Computed values

face-centered cubic Au, +3% uniaxial strain along [110], other dimensions held by AM05 (remark: doubtful) -> energy relative to the unstrained cell 8.946 meV/atom
ScAl5N6 [P-4m2], +1.6% biaxial strain in the (110) plane by PET-MAD-S 1.6 (machine-learned potential) -> energy relative to the unstrained cell 4.581 meV/atom, mean in-plane stress, positive in tension 3.985 GPa
r-BN [R3m], +1% biaxial strain in the (0001) plane by rev-vdW-DF2 -> energy relative to the unstrained cell 5.761 meV/atom, mean in-plane stress, positive in tension 10.27 GPa
In2AlN3 [I-4m2], +1.5% biaxial strain in the (001) plane, other dimensions held by r²SCAN-L -> energy relative to the unstrained cell 5.777 meV/atom, mean in-plane stress, positive in tension 4.712 GPa
In3AlP4 [I-42m], -2.4% biaxial strain in the (100) plane, other dimensions held by r2SCAN -> energy relative to the unstrained cell 15.10 meV/atom, mean in-plane stress, positive in tension -4.370 GPa
Sr2Ca2Mg2AsP3 [Cm], +2.25% shear strain between [001] and [010] by BEEF-vdW -> energy relative to the unstrained cell 1.442 meV/atom, shear stress 0.799 GPa
In4GaSb5 [Imm2], +2.4% biaxial strain in the (001) plane by LDA -> energy relative to the unstrained cell 7.273 meV/atom, mean in-plane stress, positive in tension 1.481 GPa
Ga4CO4 [I-4], +1.5% uniaxial strain along [110] by r2SCAN -> energy relative to the unstrained cell 1.154 meV/atom, uniaxial stress, positive in tension 1.937 GPa
SrCaAuSb [F-43m], +1.5% uniaxial strain along [100] by r²SCAN+rVV10 -> energy relative to the unstrained cell 0.999 meV/atom, uniaxial stress, positive in tension 0.785 GPa
AgSn2 [Fm-3m], -0.8% biaxial strain in the (111) plane by HSE06 -> energy relative to the unstrained cell 0.246 meV/atom, mean in-plane stress, positive in tension -0.148 GPa
scheelite-type YVO4, +1% uniaxial strain along [001] by LDA -> energy relative to the unstrained cell 0.627 meV/atom, uniaxial stress, positive in tension 1.767 GPa
Na2H2ClF3 [Pm], +1.5% biaxial strain in the (001) plane by r2SCAN -> energy relative to the unstrained cell 0.823 meV/atom, mean in-plane stress, positive in tension 0.610 GPa
stannite-type Cu2HgGeS4, +1% biaxial strain in the (110) plane, other dimensions held by GAM -> energy relative to the unstrained cell 1.347 meV/atom, mean in-plane stress, positive in tension 1.190 GPa
Zn4OTe3 [P-43m], +1.5% biaxial strain in the (001) plane by PBEsol -> energy relative to the unstrained cell 1.669 meV/atom, mean in-plane stress, positive in tension 0.874 GPa
YNi2B2C [I4/mmm], -2.4% biaxial strain in the (100) plane by CHGNet 0.3.0 (machine-learned potential) -> energy relative to the unstrained cell 5.878 meV/atom, mean in-plane stress, positive in tension -3.677 GPa
rhombohedral KNbO3 [R3m], +2% biaxial strain in the (0001) plane by PBEsol -> energy relative to the unstrained cell 8.683 meV/atom, mean in-plane stress, positive in tension 5.163 GPa
lonsdaleite Ge, -3% uniaxial strain along [1-100] by GFN1-xTB (tight binding) -> energy relative to the unstrained cell 6.433 meV/atom, uniaxial stress, positive in tension -2.742 GPa
Hg4SiGe3Te4 [P3m1], -1.5% biaxial strain in the (0001) plane by r²SCAN+SOC (remark: doubtful) -> energy relative to the unstrained cell 1.316 meV/atom
CdZn3O4 [R3m], -0.8% biaxial strain in the (11-20) plane by Hartree-Fock -> energy relative to the unstrained cell 1.271 meV/atom, mean in-plane stress, positive in tension -1.911 GPa
GeSi2 [P3m1], +1.2% uniaxial strain along [0001] by GFN1-xTB (tight binding) -> energy relative to the unstrained cell 1.297 meV/atom, uniaxial stress, positive in tension 1.519 GPa
Al2PSb [Pmc2_1], -1% biaxial strain in the (001) plane by r2SCAN -> energy relative to the unstrained cell 2.516 meV/atom, mean in-plane stress, positive in tension -1.658 GPa
tetragonal WO3 [P4/ncc], +1.5% uniaxial strain along [110] by PBEsol -> energy relative to the unstrained cell 1.779 meV/atom, uniaxial stress, positive in tension 2.607 GPa
AlBiO3 [C2/m], +2% biaxial strain in the (001) plane by r2SCAN -> energy relative to the unstrained cell 5.159 meV/atom, mean in-plane stress, positive in tension 3.440 GPa
NiAs-type TiAs, +4.5% shear strain between [11-20] and [1-100] by MACE-MPA-0 (machine-learned potential) -> energy relative to the unstrained cell 8.151 meV/atom, shear stress 3.128 GPa